Simulation summary

We ran DFT (LDA) on GaAl3Sb4 [P-4m2] and found that its direction-averaged hole mass mh (harmonic mean) is 0.145 m_e.
When BaSrBr2I2 [Imma] is calculated with DFT-r2SCAN, the direction-averaged hole mass mh (harmonic mean) is 1.114 m_e and the highest zone-center phonon frequency of the computed cell is 146.5 cm⁻¹.
We ran DFT-r2SCAN on AlGaP2Te6Se2 [P1] and found that its direction-averaged hole mass mh (harmonic mean) is 0.603 m_e, its highest zone-center phonon frequency of the computed cell is 403.8 cm⁻¹ and its E_mix (ref. AlPTe3Se and GaPTe3Se, both P1) is -0.024 meV/atom.
We ran DFT (LDA) on Mg2CdZnS4 [R3m] and found that its direction-averaged hole mass mh (harmonic mean) is 0.921 m_e.